DFT results

Within B2GP-PLYP-D3(BJ)//ωB97X-D3(BJ), gas-phase dissociative attachment (e + Fe(CO)3(PF3) → CO + Fe(CO)2(PF3)⁻) (remark: not checked against measurements; the double hybrid and the other functionals disagree; a ground state's spin is unsure; spin-contaminated; an electronic state is unsure) is found to have a 0 K thermochemical threshold energy of 1.63 eV.

the gas-phase dissociative electron attachment e⁻ + Pt(vtms)(CO)2 → Pt(vtms)(CO)⁻ + CO (vtms: vinyltrimethylsilane) was studied in PBE0-D3(BJ)//ωB97X-D3(BJ) (remark: not checked against measurements), where its 0 K thermochemical threshold energy equals 0.50 eV.